Calculated properties

With r2SCAN, we obtain for Bi substituting for Y in Y2Pd9Te (P4/mmm) (1 in 4) a substitution energy of 2.69 eV.

With r2SCAN, we obtain for AuPd2InSn2 (P-3m1) a formation energy of -0.25 eV per atom.

With r2SCAN, we obtain for Ga_{Sn} (site 2 of 3) in monoclinic ordered Sn₀.₁₈₇₅Si₀.₈₁₂₅ (#6) (1 in every 6 substituted) a substitution energy of -0.37 eV.

Calculations on Sc_{Te}⁰ in tetragonal Sc₂Te (#139) (30-site supercell, μ_Sc at the Sc-rich limit) with HSE06 (remark: doubtful: it includes the strain energy of another functional's geometry) yield a formation energy of 1.68 eV.

Calculations on the (110) surface of Sc5Ru4Au (P4/mmm) (6.8 Å film) with PBEsol yield a surface energy of 2.02 J/m².

With PET-OMAD-S (machine-learned potential), we obtain for Sc8C2N2Se3S (C2/m) a bulk modulus of 127 GPa.

With HSEsol, we obtain for rhombohedral Ga₂Al₂N₃P (#160) a density of states within about 0.4 eV of the Fermi level of 0.071 states/eV per atom.

Calculations on PrTeCl (P4/nmm) with mBEEF yield a volume of 28.3 Å³ per atom.

With LDA, we obtain for the (11-20) surface of CsFeGaF6 (P312) (5.4 Å film) a calculated band gap of 0.21 eV.

Calculations on the (110) surface of anatase TiO2 (I41/amd) (4.0 Å film) with LAK yield an ionization energy of 6.37 eV. Measurements on TiO2 (anatase, I41/amd) find an ionisation energy of 7.3 eV (valence band maximum relative to vacuum).

Calculations on the tetragonal ScPtIn₂ (100) surface (#139) (4.5 Å thick film) with r²SCAN+SOC (remark: doubtful: it includes the strain energy of another functional's geometry) yield a surface energy of 0.99 J/m².

Calculations on Cl_{Se} (3-fold site) in gamma-Sr₂GeSe₄ (1 in every 16 substituted) with vdW-DF2 yield a net spin moment of the cell of 1 μB and a largest spin moment on one atom of 0.328 μB.

Calculations on the (110) surface of LaAgInGa (F-43m) (5.0 Å film) with HSE06 (remark: doubtful: it includes the strain energy of another functional's geometry) yield a surface energy of 0.75 J/m².

Calculations on the orthorhombic Sr₂AgGa (010) surface (#38) (6.8 Å thick film) with BLYP yield a calculated band gap of 0.00 eV.

Calculations on the (100) surface of Sr2CuWO6 (I4/m) (5.4 Å film) with HSE06 yield a calculated band gap of 2.24 eV.

With SevenNet-0 (machine-learned potential), we obtain for rhombohedral MgLaPd₂ (#166) an elastic constant C44 of 24.59 GPa, a Poisson's ratio (Hill average) of 0.359, a longitudinal speed of sound in a polycrystal of 3.892 km/s, a transverse speed of sound in a polycrystal of 1.825 km/s and an elastic Debye temperature of 218.1 K.

Calculations on the (001) surface of YNiO3 (Pnma) (7.7 Å film) with HSE06 (remark: doubtful: it includes the strain energy of another functional's geometry) yield a surface energy of 1.21 J/m².

Calculations on orthorhombic OsGa₂ (#70) with r2SCAN yield a calculated widest gap near the Fermi level of 0.914 eV and a calculated gap between filled and empty levels of 0.914 eV.

Calculations on the tetragonal Mg₂Rh (110) surface (#139) (11.2 Å thick film) with r²SCAN+rVV10 (remark: doubtful) yield a density of states within about 0.2 eV of the Fermi level of 0.448 states/eV per atom.

Calculations on Ta_{V} (site 3 of 4) in trigonal V₂Nb₂C₃Si (#156) (with 8.33% tantalum) with r²SCAN+rVV10 yield a density of states within about 0.4 eV of the Fermi level of 0.512 states/eV per atom.

With r2SCAN, we obtain for W substituting for Ta in Ta2GaC MAX phase (P63/mmc) (1 in 16) a lattice constant a of 3.107 Å, a lattice constant c of 13.50 Å, a mean distance from the doped site to its 3 nearest neighbours of 2.146 Å and a change in volume per atom of -0.386 %.

With r2SCAN, we obtain for the tetragonal Zr₅Ag (101) surface (#123) (9.2 Å thick film) a mean distance to the nearest neighbour of 3.041 Å, a distance between the film's outermost nuclei of 8.079 Å and a shortest distance between two atoms of 2.994 Å.

With HSE06, we obtain for Lu2NbVO8 (I-4m2) a median energy of the optical transitions of 9.977 eV and an energy of mixing from LuVO4 and LuNbO4 in the I41/amd structure of 0.642 meV/atom.

With AM05, we obtain for the (010) surface of Mg2GaGe (P21/m) (7.9 Å film) (remark: doubtful: it includes the strain energy of another functional's geometry) a surface energy of 0.87 J/m².